PBEsol+DMFT predicts that FeRhPt (I4mm) (+1.2% shear strain between [001] and [100]) (remark: not the ground state) has a largest local d moment surviving at long times in the paramagnet of 2.238 Bohr magnetons and a largest instantaneous d-shell magnetic moment of 2.635 Bohr magnetons.

PBEsol+DMFT gives Sr<sub>2</sub>Rh<sub>4</sub>NiBi<sub>3</sub> (P-4m2, tetragonal) a largest local d moment surviving at long times in the paramagnet of 0.419 Bohr magnetons, a largest instantaneous d-shell magnetic moment of 1.154 Bohr magnetons and a quasiparticle mass enhancement factor m*/m<sub>b</sub> of 1.570.

PBEsol+DMFT gives Ti<sub>5</sub>Mo<sub>3</sub> (P4/mmm, tetragonal) (-0.75% axial strain in the [001] direction) a largest local d moment surviving at long times in the paramagnet of 0.190 Bohr magnetons, a largest instantaneous d-shell magnetic moment of 1.764 Bohr magnetons and a quasiparticle mass enhancement factor m*/m<sub>b</sub> of 1.170.

PBEsol+DMFT predicts that In<sub>6</sub>Rh<sub>2</sub>Pt (P-3m1, trigonal) has a largest local d moment surviving at long times in the paramagnet of 0.041 Bohr magnetons, a largest instantaneous d-shell magnetic moment of 1.108 Bohr magnetons and a quasiparticle mass enhancement factor m*/m<sub>b</sub> of 1.051.

PBEsol+DMFT gives LaCrO4 (I41/a, tetragonal) (lattice parameters set to LaMoO4 values) a largest local d moment surviving at long times in the paramagnet of 0.954 Bohr magnetons, a largest instantaneous d-shell magnetic moment of 1.807 Bohr magnetons and a quasiparticle mass enhancement factor m*/m<sub>b</sub> of 2.141.

PBEsol+DMFT gives La2Ni2SnSiAs2 (P4mm) (-0.5% biaxial strain in the (001) plane) a largest local d moment surviving at long times in the paramagnet of 0.072 Bohr magnetons, a largest instantaneous d-shell magnetic moment of 0.976 Bohr magnetons and a quasiparticle mass enhancement factor m*/m<sub>b</sub> of 1.154.

PBEsol+DMFT gives VHf<sub>3</sub>S<sub>4</sub>Te<sub>4</sub> (P3m1, trigonal) a largest local d moment surviving at long times in the paramagnet of 1.254 Bohr magnetons, a largest instantaneous d-shell magnetic moment of 2.218 Bohr magnetons and a quasiparticle mass enhancement factor m*/m<sub>b</sub> of 2.120.

PBEsol+DMFT gives Mo<sub>2</sub>As<sub>2</sub>P (Imm2, orthorhombic) (ordering with Imm2 symmetry, 30% of pairs unlike) a largest local d moment surviving at long times in the paramagnet of 0.051 Bohr magnetons, a largest instantaneous d-shell magnetic moment of 1.751 Bohr magnetons and a quasiparticle mass enhancement factor m*/m<sub>b</sub> of 1.100.